{"compound": "C diffusion along the Σ11 (113)[1-10] symmetric tilt grain boundary in fcc Ir", "method": "DFT (r2SCAN)", "remark": "this method missed its lab check", "Q along [1-10] (formation + migration) [eV]": 0.98, "Q along [33-2] (formation + migration) [eV]": 1.10, "activation energy in the easiest direction minus the bulk value [eV]": -0.57, "activation energy in the easiest direction minus the bulk value, plus the segregation energy [eV]": -1.12}
{"compound": "Hf diffusion along the Σ5 (210)[001] symmetric tilt grain boundary in fcc Cu", "method": "DFT (PBEsol)", "remark": "the same calculation in r2SCAN missed its lab check", "Q along [001] (formation + migration) [eV]": 1.76, "Q along [1-20] (formation + migration) [eV]": 2.05, "activation energy in the easiest direction minus the bulk value [eV]": 0.02, "activation energy in the easiest direction minus the bulk value, plus the segregation energy [eV]": -1.24}
{"compound": "Re diffusion within the Σ5 symmetric tilt grain boundary with (310) boundary plane and [001] tilt axis in fcc Rh", "method": "RPBE", "remark": "the same calculation in r2SCAN missed its lab check", "Q along [001] (formation + migration) [eV]": 1.43, "Q along [1-30] (formation + migration) [eV]": 1.84}
{"compound": "Nb self-diffusion along the Σ5 (310)[001] symmetric tilt grain boundary in bcc Nb", "method": "DFT (PBEsol)", "remark": "the same calculation in r2SCAN missed its lab check; may depend on the cell's width", "Q along [1-30] (formation + migration) [eV]": 1.50, "activation energy in the easiest direction minus the bulk value [eV]": -2.87}
{"compound": "H transport along the coincidence interface of Mo(110) with Ti(0001)", "system": "15:14 surface unit cells, twist angle 0.4°, in-plane strain in Ti of 1.4% and -0.6%", "method": "DFT (r2SCAN)", "remark": "this method missed its lab check; an idealized interface; the defect probably lies lower away from the interface; a lower structure of the clean boundary exists", "Q along [-111] (formation + migration) [eV]": 0.45, "Q along [1-12] (formation + migration) [eV]": 0.34, "activation energy in the easiest direction minus the bulk value [eV]": 0.17, "activation energy in the easiest direction minus the bulk value, plus the segregation energy [eV]": -0.97}
{"compound": "N diffusion along the coherent interface of Rh(111) with Ru(0001)", "system": "1:1 surface unit cells, twist angle 0°, in-plane strain in Ru of -0.6% and -0.6%", "method": "RPBE", "remark": "the same calculation in r2SCAN missed its lab check; an idealized interface", "Q along [-101] (formation + migration) [eV]": 1.11, "Q along [1-21] (formation + migration) [eV]": 1.11, "activation energy in the easiest direction minus the bulk value [eV]": -0.03, "activation energy in the easiest direction minus the bulk value, plus the segregation energy [eV]": -0.16}
{"compound": "Ru diffusion along the coincidence interface of Rh(111) with Ti-terminated TiN(111)", "system": "matched at 16:13 surface cells, rotated by 13.9°, TiN strained by -0.4% and -0.4%", "method": "RPBE", "remark": "the same calculation in r2SCAN missed its lab check; an idealized interface; metastable, as the host can rebuild around the defect", "Q along [-101] (formation + migration) [eV]": 3.37, "Q along [1-21] (formation + migration) [eV]": 3.37}
{"compound": "Hf diffusion along the (10-11)[1-210] symmetric tilt grain boundary in hcp Ru", "method": "DFT (r2SCAN)", "remark": "this method missed its lab check", "Q along [1-210] (formation + migration) [eV]": 3.75, "Q along [10-1-2] (formation + migration) [eV]": 4.57, "activation energy in the easiest direction minus the bulk value [eV]": -1.11, "activation energy in the easiest direction minus the bulk value, plus the segregation energy [eV]": -1.63}
{"compound": "Si diffusion along the Σ11 (113)[1-10] symmetric tilt grain boundary in fcc Al", "method": "DFT (PBEsol)", "remark": "the same calculation in r2SCAN missed its lab check", "Q along [1-10] (formation + migration) [eV]": 0.96, "Q along [33-2] (formation + migration) [eV]": 1.29, "activation energy in the easiest direction minus the bulk value [eV]": -0.32, "activation energy in the easiest direction minus the bulk value, plus the segregation energy [eV]": -0.43}
{"compound": "diffusion of O along the Σ3 (112) symmetric tilt grain boundary with a [1-10] tilt axis in bcc Ta", "method": "DFT (r2SCAN)", "remark": "this method missed its lab check", "Q along [1-10] (formation + migration) [eV]": 1.49, "Q along [11-1] (formation + migration) [eV]": 1.46, "activation energy in the easiest direction minus the bulk value [eV]": 0.39, "activation energy in the easiest direction minus the bulk value, plus the segregation energy [eV]": 0.07}
{"compound": "Nb impurity diffusion in bulk bcc-Mo", "method": "DFT (PBEsol)", "remark": "the same calculation in r2SCAN missed its lab check", "activation energy of diffusion, E_a, with any defect formation energy included [eV]": 4.26}
{"compound": "in-plane C diffusion along the coincidence interface between Cu(111) and Si-terminated 3C-SiC(111)", "system": "commensurate 13:9 interface supercell, rotated 13.9°, SiC strained -1.4%/-1.4%", "method": "DFT (PBEsol)", "remark": "the same calculation in r2SCAN missed its lab check; an idealized interface", "Q along [-101] (formation + migration) [eV]": 0.77, "Q along [1-21] (formation + migration) [eV]": 0.77, "activation energy in the easiest direction minus the bulk value [eV]": -0.43, "activation energy in the easiest direction minus the bulk value, plus the segregation energy [eV]": -0.71}